GFN1-xTB (tight binding) run on wurtzite AlAs (P63mc), on the lattice of GaAs finished: lowest zone-centre optic mode frequency (negative when imaginary) = 55.41 cm^-1
PET-OMat-S (machine-learned potential) run on infinite-layer CaCoO2 (P4/mmm), +2% [100] uniaxial strain, lateral dimensions fixed finished: E(ε) − E(0) = 3.150 meV per atom, uniaxial stress (+ tensile, − compressive) = 3.942 GPa